[DFT-r2SCAN] RbTcF6 in Fm-3m, +3% biaxial strain in the (110) plane (remark: doubtful): min. Rb–1NN distance = 2.799 Å, largest Rb–ligand distance in the first coordination shell = 2.943 Å
[DFT-r2SCAN] Au2 Br4 Cs1 Rb5 in C2/m, No. 12: min. Rb–1NN distance = 3.422 Å, largest Rb–ligand distance in the first coordination shell = 3.524 Å